First-principles data

| Compound | Case | Functional | Shortest bond from adsorbate Ga to surface Ru [Å] |
|---|---|---|---|
| GaCl3 adsorbed on Ru(0001), with a full layer of H in fcc hollows | coverage 0.99 per nm², intact | rev-vdW-DF2 | 2.78 |